compound, space group, method, remark, result
TaWZr2C4, P2/m, GGA-PBEsol, doubtful, density ρ 10.75 g/cm^3
NiLaSb, F-43m, WC, -, conduction-band effective mass 0.55 m_0